With LAK on r2SCAN geometries, we obtain for a Zn atom (bonded to 4 O at 1.91 to 2.05 Å) in glassy InGaZnO4 (melt-quench model no. 8, without defects) (remark: such values missed their lab check; a learned potential made the glass) a C_Q(⁶⁷Zn) of 21.4 MHz.